r2SCAN+rVV10 on rev-vdW-DF2 geometries gives an ordered monolayer of the sulfonic acid C18H38O3S (R-SO3H → RSO3* + H*, R = octadecyl, H* on a surface anion) on bare Cu2O(111) (remark: not checked against measurements; a non-stoichiometric surface may be more stable; a small difference, which magnifies errors; at one density or more, not every molecule is bonded to the surface; at one density or more, protons moved, so the layer isn't quite the equation's product; at one density or more, includes a rearrangement of the surface) a grafting energy per additional molecule between grafting densities of 3.23 and 4.84 nm⁻² (negative = favourable) of -2.4 eV.

RPBE//r2SCAN+rVV10 predicts that the etch step (*O)3Si(OH) + COF2(g) → (*O)3SiF + COF(OH)(g) (COF2 replacing OH) on amorphous SiO2 slab with an areal density of 4.1 OH per nm² (initial first coordination shell of one Si: four O neighbors at 1.59, 1.61, 1.64, 1.65 Å, in-plane cell area 1.45 nm²) (remark: r2SCAN+rVV10 missed its lab check on barriers; one patch of a glass that a learned potential made; one site of one small amorphous model; the surface is metastable, as it has a lower form) has a ΔE‡ relative to the adsorbed state of 1.71 eV, a transition-state energy vs. reactants at infinite separation of 1.67 eV and an E_a,rev (from the adsorbed products) of 2.39 eV.

GGA-PBEsol gives Hf-substituted perovskite SrTiO3 (1 Hf on Ti sites per 4 formula units) ((001) layer lattice-matched to LaNiO3 by in-plane strain, P4 symmetry) (remark: not checked against measurements; for one orientation of the dopants) a min. optical phonon freq. at Γ (20 atoms/cell, no NAC) of 100 cm-1 and a highest optical phonon frequency at q = 0 (20-atom cell, no non-analytical correction) of 865 cm-1.

LC-ωPBE-D3(BJ)/SMD//B3LYP-D4 gives the cleavage of the Sc–O bond by aqueous OH⁻ in the Sc(OH)F(H2O)-OSc(OH)2(H2O) cluster model of Sc2O3 (3 additional explicit water molecules, 1 M etchant, hydrolysis) (remark: this method missed its lab check; the change with temperature is unreliable; the metal has fewer neighbors than in many solids, so may react far more easily than its film; the metal may hold too few waters; ωB97M-V's barriers on metals are below measured ones; forms with a further bridge, which can be much lower, were left out) a decadic logarithm of the Eyring–Polanyi rate per bond in s⁻¹ at 80 °C with etchant at 1 mol dm⁻³ of 6.1.

PBEsol + Landauer transport predicts that Zn at the Σ5 (210)[001] symmetric tilt grain boundary in fcc Rh (substitutional at Rh site, 6.19 solute atoms/nm²) (remark: the same calculation in r2SCAN missed its lab check on pure metals' clean boundaries; may not be converged) has a Δγ_GB (specific resistance change from the clean GB) of 0.396 fΩ m², a resistance-area product of 0.713 fΩ m², an average probability of electron reflection of 62.6 % and a Landauer conductance divided by cross-sectional area of 0.8772 ×10¹⁵ S/m².

rev-vdW-DF2//r2SCAN+rVV10 predicts that a rearranged form of bare C54-TiSi2(001), after adsorbing 15.3 Cl per nm² (1.57 nm² cell) (remark: a rebuilt layer, which a real surface needn't reach) has a WF of 5.72 eV and a ΔWF vs. unmodified surface of 1.13 eV.

HSE06 + transition-state theory with r2SCAN prefactors gives vacant O site in amorphous InGaZnO4 (168-atom supercell, sample 8) (remark: a learned potential made the glass; not checked against measurements; corrected for the glass's own relaxation; a lower path may be missing) a log D (base 10, D in cm²/s) at 100 °C with E_F pinned at the CBM and trapping in the 0 charge state of -20.2, a log D (base 10, D in cm²/s) at 200 °C with E_F pinned at the CBM and trapping in the 0 charge state of -16.2, a log D (base 10, D in cm²/s) at 300 °C with E_F pinned at the CBM and trapping in the 0 charge state of -13.6 and a log D (base 10, D in cm²/s) at 400 °C with E_F pinned at the CBM and trapping in the 0 charge state of -11.8.

ωB97M-V//PBE0-D3(BJ) gives the gas-phase reaction SiMe3(OMe) + NH3 → SiMe3(NH2) + MeOH (remark: not checked against measurements; the barrier from the reactants' complex may be much higher) a one-step enthalpic barrier at 298 K, measured from the isolated reactants of 142.5 kJ/mol, a ΔG‡ (298 K, 1 bar), one step, relative to separated reactants of 189 kJ/mol, a ΔG‡ (500 K, 1 bar), one step, relative to separated reactants of 221 kJ/mol and a ΔG‡ (700 K, 1 bar), one step, relative to separated reactants of 253 kJ/mol.

DD-PBE0 on HSE06 geometries predicts that N on C's site next to a vacancy of C in C [Fd-3m] (charge -1, spin 1, about C3v symmetry, nucleus: C with 4 C at 1.50 to 1.56 Å, 1.5 Å from the atom with the most spin, mean of 6 alike) has a carbon-13 contact hyperfine coupling of -6.42 MHz, a ¹³C anisotropic hyperfine parameter b (A∥ = a + 2b) of 1.05 MHz and a Voronoi spin population of the atom of 0.004 electrons.

r2SCAN+rVV10 gives an inhibitor layer of FC6H4NH2 (bound by FC6H4NH2 → C6H5NF* + ½ H2) on clean (111) surface of copper (supercell area of 1.48 nm²) (remark: this method missed its lab check on layers' densities and losses; the full layer is unfavourable at 200 °C and 100 Pa) a differential reaction energy per molecule between coverages of 4.7 and 5.4 nm⁻² of -0.19 eV and a differential reaction energy per molecule between coverages of 5.4 and 6.1 nm⁻² of 4.68 eV.

r2SCAN+rVV10 predicts that HCOOH on an unpassivated Si(100) wafer surface, p(2×2) with buckled dimers (not dissociated, surface concentration 0.85E14 cm-2) (remark: this method missed its lab check; at best metastable, as a reacted form is lower in r2SCAN+rVV10) has an adsorption energy E_ads (negative = exothermic) of -1.66 eV.

HSE06-D3(BJ)//r2SCAN+rVV10 gives the reaction C5H10F3OSi* + H* → C5H11F3OSi at a full inhibitor layer of (dimethylamino)dimethyl(3,3,3-trifluoropropyl)silane (bound by SiMe2(C2H4CF3)(NMe2) + H* → SiC5H10F3* + C2H7N; 1.8 per nm²) on amorphous Al2O3 with 7.2 OH per 100 Å² of surface (supercell area of 1.11 nm²) (remark: r2SCAN+rVV10 missed its lab check on layers' densities and losses; one patch of a glass that a learned potential made; the slab has a lower form) an activation energy of 1.31 eV, a heat of reaction at the DFT energy level (ΔE), to adsorbed products of 1.26 eV, a reaction energy to the separated products of 2.50 eV and a desorption energy E_des of the gas-phase product of 1.24 eV.

r²SCAN gives wurtzite AlN with Nd on 8.33% of the cation sites (stress-free, one quasi-random Al44Nd4N48 cell, single domain) (remark: not checked against measurements) a piezoelectric coefficient e33 of 1.47 C/m², a piezoelectric coefficient e31 of -0.58 C/m², a piezoelectric coefficient e15 of -0.36 C/m² and an e31,f piezoelectric coefficient of a substrate-clamped film of -1.05 C/m².

ωB97M-V/SMD//B3LYP-D4 predicts that aqueous-phase oxidation by the HO2⁻ anion of the Si–H bond in SiGe modeled as a Si(GeH3)3–H cluster (microsolvated by 3 additional H2O, c(etchant) = 1 mol/L, oxidation in multiple steps) (remark: this method missed its lab check; probably too high, as this functional overestimates saddles with a long O-O bond) has an electronic energy of the second transition state relative to the separated reactants (H-O forms, Si-H breaks and O-O breaks) of 42.6 kJ/mol.

B2GP-PLYP-D3(BJ)//ωB97X-D3(BJ) predicts that the gas-phase ion-pair formation e⁻ + GeEt3 → GeEt2⁻ + C2H5⁺ + e⁻ (remark: not checked against measurements) has a reaction threshold energy from thermochemistry at 0 K of 9.43 eV.

TASK predicts that V_O near the GeO2/Ge(001) interface (2-coordinated site (all Ge) in amorphous GeO2, 4.9 Å away from interface 2) (remark: one site in one model; the same calculation in HSE06 missed its lab check) has an effective U for charge state -1 of -0.35 eV.